First-principles data

| formula | space group | case | theory | remark | e²qQ/h of ²⁷Al [MHz] | site spin magnetisation (Voronoi-cell integration) [electrons] |
|---|---|---|---|---|---|---|
| α-Al2O3 | R-3c | Cl on O's site next to interstitial H, charge +1, spin 1/2, about C1 symmetry, nucleus: Al with 5 O at 1.78 to 2.04 Å, 1 H at 1.83 Å and 1 Cl at 2.26 Å, 1.83 Å from the atom with the most spin | PBEsol on HSE06 geometries | this charge is never the stable one | -4.23 | 0.014 |